formula & system & method & remark & base-10 logarithm of the uptake rate on W(110) relative to Si₃N₄ at 150 °C & base-10 logarithm of the uptake rate on W(110) relative to Si₃N₄ at 250 °C & base-10 logarithm of the uptake rate on W(110) relative to Si₃N₄ at 350 °C \\
\hline
W(110) (bare) against a-Si₃N₄ terminated by NH₂ at 4.3 per nm² and NH at 4.3 per nm² & initial uptake of HfI4 after the inhibitor (dimethylamino)trimethylsilane (100 Pa; a layer with a one-molecule gap in each cell wherever it stays), gas-phase precursor at a pressure of 10 Pa & transition-state theory on rev-vdW-DF2//r2SCAN+rVV10 (no better than guessing on published processes) & this method missed its lab check on sticking probabilities; first steps on ideal surfaces, not a film's selectivity; one patch of a glass that a learned potential made; the slab has a lower form; this approach missed its lab check on selectivity; uptake on Si3N4 may be too high; uptake on W(110) may be too high & 0.0 & 0.0 & 0.0 \\